Crystal	Space group	Theory	Remark	Result
hexagonal La3NiIn5	P-62m	r2SCAN	-	DOS(EF) 0.44 per eV per atom
tetragonal Sr2MgIr4Ga3	P-4m2	r2SCAN	-	intraband plasma frequency 3.29 eV; square root of the mean-square Fermi velocity 5.21 ×10⁵ m/s; resistivity–mean free path product (ρλ) 25.8 ×10⁻¹⁶ Ω m²; lowest free-carrier plasma energy 2.66 eV; Drude plasma energy (maximum over directions) 3.57 eV; figure of merit ρλ along the optimal transport axis 21.9 ×10⁻¹⁶ Ω m²
monoclinic PdInTiTe3	P2_1/m	HSE06	-	calculated band gap with SOC 0.00 eV
monoclinic K3CeP2S8	P2_1/c	r²SCAN+rVV10	elastically unstable	mass per unit volume 2.65 g cm⁻³
tetragonal MoRh6Pd	P4/mmm	r2SCAN	-	DOS(EF) 0.95 per eV per atom
C12H12Ho2N2O16	P-1	r²SCAN+rVV10	-	N-site Vzz -7.92 ×10²¹ V/m²; N-site field-gradient asymmetry parameter 0.08; modulus of the nitrogen nuclear quadrupole coupling e²Qq/h 3.92 MHz; highest pure quadrupole resonance frequency of nitrogen 3.01 MHz
tetragonal Ti5AuIn4	P4/mmm	r2SCAN	-	partial DOS of Ti 3d states at EF per eV and Ti atom 0.96; partial DOS of Au 5d states at EF per eV and Au atom 0.11; partial DOS of In 5s states at EF per eV and In atom 0.010; partial DOS of In 5p states at EF per eV and In atom 0.094
double perovskite Sm2NiMnO6	-	r²SCAN+U	4f levels left out; 4f moments left out	pressure coefficient of the band gap dE_g/dP 9.4 meV/GPa; calculated V(dE_g/dV) -1.74 eV; log-log slope of magnetic moment versus volume 0.24; K 185 GPa